Calculated properties

compound; symmetry; system; experiment; method; remark; result
Ni3Cu3Sn2; Amm2, orthorhombic; +2.4% biaxial strain parallel to (100), zero out-of-plane strain; -; RPBE; -; calculated electronic band gap 0.00 eV
RbOH; Cmcm, orthorhombic; [010], [001] shear strain component = +1.5%; -; r²SCAN; -; CBM effective mass 0.45 m₀
HfWSbP; Imm2, orthorhombic; biaxially strained by -2.4% in the (001) plane; -; GGA-PBEsol; doubtful; average Fermi velocity 4.498 10⁵ m/s
Sc2RuN2O2; P-6m2, hexagonal; -; -; MACE-MPA-0 (machine-learned potential); -; mean atomic volume 11.9 Å³/atom
AuBr; P42/ncm; -; -; PBE+D3(BJ); doubtful; hole eff. mass (directional harmonic avg.) 0.705 m₀
Al4C2Sn; R3m, rhombohedral; -; -; PET-OMat-S (machine-learned potential); -; enthalpy of formation 0.08 eV atom⁻¹
Fe6PtCo; P4/mmm, tetragonal; biaxially strained by +1.5% in the (110) plane; -; EAM (force field); -; mean atomic volume 11.6 Å³/atom
3C-SiC; -; biaxially strained by +2% in the (001) plane; unstrained SiC (3C, F-43m): density = 3.22 g/cm³ (300 K); GGA-PBE; -; "mass density 3.075 g/cm^3; nearest-neighbor distance averaged over all atoms 1.916 Å; shortest Si nearest-neighbour distance 1.916 Å; d_max from Si to its first coordination shell 1.916 Å; out-of-plane strain ε⊥ for the (001) orientation -1.375 %"
Bi2Sb4Se3Te6; -; sheet; -; HSE; -; E_vac − E_CBM 4.37 eV
AlBP2; R3m, rhombohedral; -; -; PBEsol+D3(BJ); -; calculated min. direct gap 1.522 eV
SrAs2O6; P-31m, trigonal; at p = 4 GPa; -; GLLB-SC; -; calculated min. direct gap 6.905 eV
W3MnCo4P4; Pm, monoclinic; biaxially strained by -0.8% in the (010) plane; -; GGA-PBEsol; -; "a 5.748 Å; b-axis length 3.651 Å; lattice parameter c 6.596 Å; mass density 11.59 g/cm^3; nearest-neighbor distance averaged over all atoms 2.233 Å; shortest Mn nearest-neighbour distance 2.301 Å"